Ga3AlAs4 (Pmm2), Ge substituting for Ga (site 2 of 2), 1 in 12 | PET-MAD-S 1.6 (machine-learned potential) | substitution energy: 0.96 eV